DFT results

Zr₈C₄S [P4̄m2, No. 115] was studied in SevenNet-l3i5 (machine-learned potential), where its bulk modulus equals 165 GPa.
AgPd₃AuNi [P6̄m2, No. 187] was studied in PET-OMat-S (machine-learned potential), where its bulk modulus equals 141 GPa.
Within SevenNet-l3i5 (machine-learned potential), Mo₈W₂Ta [C2/m, No. 12] is found to have a bulk modulus of 272 GPa.
VCo3 [I4/mmm] was studied in PET-OMat-S (machine-learned potential), where its bulk modulus equals 198 GPa.
Within PBEsol, Mn2Fe3Pt5 [P4/mmm] (remark: not the ground state) is found to have a bulk modulus of 208 GPa.
Ir3Pt2Ni [C2/m] was studied in PBEsol, where its bulk modulus equals 325 GPa.
Al₂Co₃Nb₃ [R32, No. 155] was studied in MACE-MPA-0 (machine-learned potential), where its bulk modulus equals 191 GPa.
Within PBEsol, Ba₅Se₄Te [I4/m, No. 87] is found to have a bulk modulus of 38 GPa.